Calculations on the gas-phase reaction Sb(NEtMe)3 + NH3 → Sb(NH2)(NEtMe)2 + HNEtMe with ωB97M-V//PBE0-D3(BJ) (remark: not checked against measurements; the barrier from the reactants' complex may be much higher) yield a ΔH‡ (298 K), one step, relative to separated reactants of 78.6 kJ/mol, a ΔG‡ (298 K, 1 bar), one step, relative to separated reactants of 128 kJ/mol, a ΔG‡ (500 K, 1 bar), one step, relative to separated reactants of 160 kJ/mol and a ΔG‡ (700 K, 1 bar), one step, relative to separated reactants of 192 kJ/mol. With r²SCAN-D4//PBE0-D3(BJ), we obtain for the gas-phase reaction Ir(thd)(chd) + H2 → IrH(chd) + Hthd (chd: 1,3-cyclohexadiene, thd: 2,2,6,6-tetramethyl-3,5-heptanedionato) (remark: not checked against measurements; the saddle lies below the separated products; oxidative addition wasn't searched) a ΔH‡ (298 K), one step, relative to separated reactants of 96.4 kJ/mol. Calculations on the gas-phase reaction GeI4 + H2S → GeI3(SH) + HI with ωB97M(2)//PBE0-D3(BJ) (remark: not checked against measurements; the barrier from the reactants' complex may be much higher) yield a ΔH‡ (298 K), one step, relative to separated reactants of 138.9 kJ/mol. Calculations on the gas-phase reaction In(OMe)3 + NH3 → In(NH2)(OMe)2 + MeOH with ωB97M-V//PBE0-D3(BJ) (remark: not checked against measurements; the saddle lies below the separated products; the reactants first form a complex; the barrier from the reactants' complex may be much higher) yield a ΔH‡ (298 K), one step, relative to separated reactants of -43.4 kJ/mol, a ΔG‡ (298 K, 1 bar), one step, relative to separated reactants of 1 kJ/mol, a ΔG‡ (500 K, 1 bar), one step, relative to separated reactants of 31 kJ/mol and a ΔG‡ (700 K, 1 bar), one step, relative to separated reactants of 61 kJ/mol.